Simulation summary

DD-PBE0 on HSE06 geometries predicts that a Va_{O}-N_{O} pair in MgO (charge 0, spin 1/2, about C2v symmetry, nucleus: Mg with 1 N at 2.04 Å and 4 O at 2.04 to 2.13 Å, 3.14 Å from the atom with the most spin, mean of 2 alike) (remark: the isotropic part lacks core polarization) has a ²⁵Mg Fermi contact term a_iso of -2.09 MHz and a ²⁵Mg axial hyperfine parameter b (A∥ = a + 2b) of -1.08 MHz.